Computed values

Within ωB97M-V//ωB97X-D3(BJ), the gas-phase dissociation Si(iPr)Cl2⁻ → SiCl2⁻ + iPr (remark: not checked against measurements) is found to have an E_diss at 0 K of 2.87 eV.
Within DFT-r2SCAN, an In atom (neighbours O at 2.10, 2.14, 2.15, 2.16 and 2.36 Å; nearest metal In at 3.23 Å; 3.93 Å from the defect) at an O vacancy holding one H (charge 0; as H on metal; the missing O was bonded to 2 In and 2 Zn; nearest metals In at 1.9 Å, In at 2.2 Å, Zn at 2.3 Å, Zn at 2.5 Å and In at 3.5 Å) in amorphous In-Ga-Zn oxide (In:Ga:Zn = 1:1:4) (remark: not checked against measurements; a learned potential made the glass; it may ionize in a larger cell; this method's Ga and In couplings were 30 to 70% too small in two measured radicals; the isotropic part lacks core polarization; this form is never the stable one in HSE06) is found to have an isotropic hyperfine parameter a for In-115 of 57.9 MHz, a principal ¹¹⁵In hyperfine coupling constant of least magnitude of 56.5 MHz, a second-strongest principal hyperfine coupling to the indium-115 nucleus of 56.8 MHz and a largest-magnitude principal value of the ¹¹⁵In hyperfine tensor of 60.5 MHz.
Within transition-state theory on optB88-vdW//r2SCAN+rVV10, MoCl5 adsorbed on a full inhibitor layer of trimethoxy(phenyl)silane (bound by SiPh(OMe)3 + H* → SiC8H11O2* + CH4O; 2.1 per nm²) on amorphous SiO2 surface bearing 4.1 OH groups per nm² (1.45 nm² supercell) (remark: not checked against measurements; one patch of a glass that a learned potential made; the slab has a lower form; with estimated vibrations) is found to have an activation energy of non-dissociative desorption at 400 °C (Arrhenius) of 0.72 eV, a base-10 logarithm of the rate constant for desorption of the intact molecule in s⁻¹ at 250 °C of 9.6, a base-10 logarithm of the rate constant for desorption of the intact molecule in s⁻¹ at 400 °C of 11.2 and a base-10 logarithm of the rate constant for desorption of the intact molecule in s⁻¹ at 550 °C of 12.1.
tetragonal W5Si3 was studied in r2SCAN+SOC + Boltzmann transport (remark: the same calculation in r2SCAN missed its lab check; the mean free path is too short for Boltzmann transport to be reliable), where its electron-phonon resistivity at 673 K along [100] equals 136 μΩ cm, its ρc(673 K), phonon-limited equals 184 μΩ cm and its directionally averaged electron-phonon resistivity at 673 K equals 149 μΩ cm.
Mo on Sn's site in rutile SnO2 in P42/mnm (charge +2, atom: O with 1 Mo at 1.92 Å and 2 Sn at 2.17 to 2.18 Å, 1.9 Å from the defect) was studied in r2SCAN ΔSCF (remark: such values missed their lab check), where its O 1s BE shift vs. pristine crystal equals 0.99 eV, its initial-state contribution to the O 1s core-level shift relative to the perfect crystal equals 1.57 eV and its screening contribution to the O 1s binding-energy shift with respect to the pristine crystal equals -0.58 eV.
Within LAK on r2SCAN geometries, a Ga atom (bonded to 5 O; to 6 O without the defect; 2.13 Å from the defect) at an O vacancy (charge +2; the missing O was bonded to 3 In and 1 Ga; nearest metals Ga at 2.1 Å, In at 2.3 Å, In at 2.4 Å, In at 2.8 Å and Zn at 2.9 Å) in amorphous multicomponent oxide with In, Ga and Zn cations in a mole ratio of 3:2:1 (remark: such values missed their lab check; a learned potential made the glass; includes a lasting rearrangement of the glass) is found to have a NQCC C_Q for Ga-71 of 9.4 MHz.
Within HSE06 (partly with r2SCAN force constants) + T-matrix and Boltzmann transport, an O_P center in zinc blende AlP (q = -1, O relaxed off-site, no electron–phonon scattering, defect density 1e20 cm⁻³) (remark: the same calculation in r2SCAN missed its lab check on dopants that give free carriers; the defect's scattering is probably a little low) is found to have an avg. phonon-defect relaxation rate 1/τ_def (f = 1 THz) of 0.25 ns⁻¹, an avg. phonon-defect relaxation rate 1/τ_def (f = 1.5 THz) of 1.4 ns⁻¹, an avg. phonon-defect relaxation rate 1/τ_def (f = 2 THz) of 5.6 ns⁻¹, an avg. phonon-defect relaxation rate 1/τ_def (f = 3 THz) of 60 ns⁻¹, an avg. phonon-defect relaxation rate 1/τ_def (f = 4 THz) of 99 ns⁻¹ and an avg. phonon-defect relaxation rate 1/τ_def (f = 6 THz) of 130 ns⁻¹.
CH3NC(CH3)O adsorbed on Ir(111) was studied in r2SCAN+rVV10//rev-vdW-DF2 (remark: the same calculation in rev-vdW-DF2 missed its lab check), where its formation energy with CH4(g), NH3(g), H2O(g) and H2(g) as reference species equals 2.13 eV.
Within rev-vdW-DF2, O adatom on Si-terminated IrSi(011) (b < a < c setting) (remark: this method missed its lab check) is found to have a formation energy relative to H2O(g) and H2(g) of 0.17 eV.
Within optB88-vdW//rev-vdW-DF2, an adlayer of SiF on Ru/Si-terminated CsCl-type RuSi(110) (0.97 nm² cell) (remark: not checked against measurements; the surface itself rearranges) is found to have an adlayer energy of formation normalized per adsorbate, 9.3 adsorbates per nm², reference gases HF, SiH4 and H2 of -1.55 eV, an adlayer energy of formation normalized per adsorbate, 10.3 adsorbates per nm², reference gases HF, SiH4 and H2 of -1.51 eV and an adlayer energy of formation normalized per adsorbate, 12.3 adsorbates per nm², reference gases HF, SiH4 and H2 of -1.31 eV.
Within PBE0-D3(BJ)//ωB97X-D3(BJ), the formation of RhHCl3I from RhCl3 and HI by gas-phase oxidative addition (remark: the same calculation in ωB97M-V missed its lab check on transition metals' reaction enthalpies; a ground state's spin is unsure; a species has a lower, rearranged form) is found to have a H(products) − H(reactants) at 298 K of -44.5 kJ/mol.
[Ru(NH3)2(OH)(H2O)3]²⁺ in aqueous solution (octahedral, S = 1/2) was studied in B3LYP-D4/C-PCM with no outer waters, where its max. harmonic vib. freq. equals 3807 cm⁻¹.
A Zn atom (bonded to 4 O; 2.80 Å from the defect) at interstitial H (charge -1; as a hydroxyl; nearest metals In at 2.5 Å, Zn at 2.6 Å, In at 2.8 Å, Zn at 2.8 Å and Zn at 2.8 Å) in underdense amorphous InGaZnO4 of density 4.75 g/cm³ was studied in DFT-r2SCAN (remark: not checked against measurements; a learned potential made the glass; metals trap two of the electrons, and in HSE06 such forms are almost never as stable as charge +1; includes a lasting rearrangement of the glass; without the cell's charged background, about 0.2 eV higher per unit of positive charge; with the core hole its sign may differ), where its initial-state Zn 1s core-level binding energy shift relative to the Zn average in the defect-free film equals 0.28 eV and its Zn 1s binding energy shift in the initial-state approximation, relative to the same atom without the defect equals 0.11 eV.
Within rev-vdW-DF2, CH3CNCH3 adsorbed on Al/Rh-terminated RhAl(110) is found to have a Bader charge on the adsorbate (net) of -0.59 e, a change in work function due to adsorption of one adsorbate per 1.01 nm² of -0.90 eV and a largest harmonic frequency of the adsorbed species of 3045 cm⁻¹.
Within scalar-relativistic r2SCAN, an isolated neutral O–Kr atom pair (spin-polarized (unrestricted), lowest state found) is found to have a Nα − Nβ at R = 0.15 Å of 2, a Nα − Nβ at R = 0.2 Å of 2, a Nα − Nβ at R = 0.3 Å of 0.00, a Nα − Nβ at R = 0.35 Å of 0.00, a Nα − Nβ at R = 0.45 Å of 2 and a Nα − Nβ at R = 0.5 Å of 2.
Within PBEsol ΔSCF on r2SCAN+rVV10 geometries, a C atom (bonded to 3 H and N; one of 4 alike) of intact adsorbed Zr(NEtMe)4 on hydroxylated alpha-phase Al2O3 (0001) with 15.3 × 10¹⁴ bridging OH groups per cm² (at a coverage of 0.73/nm²) (remark: its lab check passed, but had no case like this) is found to have a C 1s core-level binding energy (CLBE, from the surface's pre-adsorption vacuum level, aligned to one measured peak) of 289.69 eV.
Within HSE06 on r2SCAN geometries, the 90° Shockley partial in InAs in F-43m (Burgers vector 1/6⟨112⟩, line along ⟨110⟩, glide plane (111), core structure: glide set, with the single-period reconstruction, dipole array with cores 21 Å apart) (remark: not checked against measurements; a filled level lies in the conduction band, which a lone core would probably empty; an electronic state is unsure) is found to have an average line energy of the As- and In-terminated dislocation cores, sum of core, elastic strain and fault terms of 0.475 eV/Å.
Within r2SCAN+rVV10, rutile-type TiO2 with 2 Zn and 4 Ta substituted on the Ti sublattice per 12-formula-unit cell (lowest arrangement found, stress-free, space group Cmm2) (remark: not checked against measurements) is found to have an average Ta–ligand bond length of 1.976 Å, a minimum bond length around Ta of 1.916 Å, a Ta effective coordination number of 5.9, a greatest distance of any Ta atom from its ideal site of 0.07 Å, an average Ti–ligand bond length of 1.940 Å and a minimum bond length around Ti of 1.832 Å.
Within RPBE//rev-vdW-DF2, HCN* on Al-terminated θ-CuAl2(001) (remark: the same calculation in rev-vdW-DF2 missed its lab check on binding energies; the surface itself rearranges) is found to have an adsorption Gibbs free energy ΔG_ads(T, p) at T = 200 °C and p = 10 Pa, harmonic approximation of 0.15 eV, an adsorption Gibbs free energy ΔG_ads(T, p) at T = 300 °C and p = 10 Pa, harmonic approximation of 0.41 eV and an adsorption Gibbs free energy ΔG_ads(T, p) at T = 400 °C and p = 10 Pa, harmonic approximation of 0.67 eV.
O-deficient, Cr-doped monoclinic ZrO2 (P21/c), 6.25% of cation sites holding Cr and 1.56% of O sites empty for charge neutrality (σ = 0, single SQS configuration, Zr30Cr2O63) was studied in r2SCAN+rVV10, where its average QTAIM atomic charge of Cr equals 1.87 e, its average QTAIM atomic charge of Zr equals 2.68 e and its average QTAIM atomic charge of O equals -1.33 e.
Within ωB97M(2)//PBE0-D3(BJ), the gas-phase reaction Rh(hfac)(CO)2 + NH3 → Rh(NH2)(CO)2 + Hhfac (hfac: hexafluoroacetylacetonato) (remark: not checked against measurements) is found to have a molar enthalpy of reaction, Δ_rH_m, at 298 K of 175.4 kJ/mol.
O⁻ production by DEA to gas-phase POCl2 with PCl2 as the neutral fragment was studied in ωB97M-V//ωB97X-D3(BJ) (remark: not checked against measurements), where its 0 K thermochemical threshold energy equals 3.31 eV.
The reaction AlMe3 → AlMe2* + Me* (AlMe3 = trimethylaluminium) at a full inhibitor layer of aniline (bound by aniline → C6H6N* + ½ H2; 2.0 per nm²), less one molecule per cell, on clean (110) surface of tungsten (10 Pa gas pressure, 1.48 nm² cell) was studied in transition-state theory on r2SCAN+rVV10 (remark: not checked against measurements; with estimated vibrations), where its activation energy for reaction out of the adsorbed state from the Arrhenius equation at 250 °C equals 0.19 eV, its log10 of the pre-exponential factor for the reaction from the adsorbed state in s⁻¹ at 250 °C equals 13.1, its log10 of the rate constant from the adsorbed state in s⁻¹ at 250 °C equals 11.3, its decadic logarithm of the reverse reaction rate constant, k in s⁻¹, at 250 °C equals 5.9 and its log10 of the reaction probability at 250 °C equals 0.0.
Within DFT-r2SCAN, Al in fcc Cu at the Σ = 11 symmetric tilt boundary, GB plane (113), rotation axis [1-10] (Cu-site substitution at the loosest site, GB area per solute 0.85 nm²) (remark: this method missed its lab check) is found to have an E_seg relative to a substitutional site in bulk Cu (negative if bound) of -0.10 eV.
A Zn_Ge center in zinc blende Ge0.5Si0.5 (ordered approximant, net defect charge -2 e, 1×10²⁶ defects/m³, e-ph scattering omitted) was studied in r2SCAN + T-matrix and Boltzmann transport (remark: this method missed its lab check on dopants that give free carriers; the real, disordered material conducts heat much less well), where its loss of lattice thermal conductivity (LTC) at 300 K equals 30 % and its defect contribution to the thermal resistivity at 300 K equals 3.4 m K/kW.
Within HSE06 + transition-state theory with a kT/h prefactor, vacant O site near the boundary between non-crystalline HfO2 and non-crystalline In3GaZn2O8 (0.5 Å into the amorphous In3GaZn2O8 from interface 1, total charge 0, reaction: the O vacancy + H2 → 2 H on its cations) (remark: one path at one site in one model; not checked against measurements) is found to have a log10 of the zero-point-energy-corrected forward reaction frequency in Hz (s⁻¹) at 125 °C of 1.9, a log10 of the zero-point-energy-corrected forward reaction frequency in Hz (s⁻¹) at 400 °C of 6.6, a log10 of the ZPE-corrected reverse rate constant in s⁻¹ at 125 °C of 1.2 and a log10 of the ZPE-corrected reverse rate constant in s⁻¹ at 400 °C of 6.2.
Within PBE0-D3(BJ)/SMD//B3LYP-D4, aqueous-phase scission of the silicon–oxygen bond in Si(OSiH3)2(OH)-OSiH3 (a molecular model for SiO2) by the F⁻ ion (associative pathway, 3 additional explicit waters, etchant concentration 1 mol/L) (remark: this method missed its lab check) is found to have a Gibbs free energy of association of the separated reactants into the reactant complex at 25 °C of 18.7 kJ/mol, a G(TS1) − G(separated reactants) for Si–F formation at 25 °C of 43.5 kJ/mol, a G_rel of the intermediate (adduct, 25 °C, separated reactants as reference) of 31.2 kJ/mol, a ΔG(isolated reactants → transition state 2) for cleavage of the Si–O bond at 25 °C of 77.0 kJ/mol and a free energy of the product complex with respect to the isolated reactants at 25 °C of 28.8 kJ/mol.
the gas-phase dissociative ionization e⁻ + MoO2(NMe2)2 → MoO2(NMe2) + NMe2⁺ + 2 e⁻ was studied in B2GP-PLYP-D3(BJ)//ωB97X-D3(BJ) (remark: not checked against measurements; a ground state's spin is unsure; the ion is taken intact, though it has a lower isomer), where its 0 K thermochemical threshold energy equals 12.35 eV.
the wet chemical oxidation of the In-N bond in InN (cluster model InCl2(H2O)-NH2) by aqueous H2O2 (explicit solvation by 3 extra waters, 1 molar etchant, oxidation in more than one elementary step) was studied in ωB97M-V/SMD//B3LYP-D4 (remark: this method missed its lab check; probably too high, as this functional overestimates saddles with a long O-O bond; the metal has fewer neighbors than in many solids, so may react far more easily than its film; the metal may hold too few waters; ωB97M-V's barriers on metals are below measured ones), where its ΔG‡ at 25 °C (maximum rise in G from the reactants or any prior minimum) equals 141.3 kJ/mol and its log10(k_Eyring/s⁻¹) per bond at 25 °C with 1 mol/L etchant equals -12.0.
The reaction CH3* + H* → CH4(g) (recombinative desorption) at two neighbouring top atoms (Ga-CH3 and Ga-H) on Si-substituted GaN(0001) (one Si at the closest equivalent top-layer position with no bond to the reaction site, surface otherwise H-covered) (θ(H) = 3/4, in-plane cell area 1.05 nm²) was studied in HSE06-D3(BJ)//r2SCAN+rVV10 (remark: not checked against measurements; its electronic state is in doubt), where its overall reaction energy, products separated equals 2.11 eV.
Within PBEsol on rescaled r2SCAN geometries, a freestanding 1.17-nm-thick (001)-oriented thin film of Si2 W1 in #139 (9 atomic planes, Si termination top and bottom, bulk-truncated d12(Si–W) = 1.29 Å, 300 K, I ∥ [110]) (remark: not checked against measurements) is found to have a ballistic conductance per unit width of 6.25 G₀/nm, a ballistic electrical conductance divided by cross-section area of 0.414 ×10¹⁵ S/m², a bulk-normalized ballistic conductance per area of 3.01 and a σ/σ_bulk in the constant relaxation time approximation with τ = τ_bulk of 1.80.
An In atom (bonded to 5 O; 3.21 Å from the defect) at an O vacancy (charge +2; the missing O was bonded to 4 In; nearest metals In at 2.4 Å, In at 2.5 Å, In at 2.6 Å, In at 3.1 Å and In at 3.2 Å) in amorphous In-Ga oxide (In:Ga = 3:1) was studied in DFT-r2SCAN (remark: such values missed their lab check, which had only other elements; a learned potential made the glass; includes a lasting rearrangement of the glass), where its indium-115 quadrupolar coupling C_Q equals 174 MHz and its ηQ equals 0.30.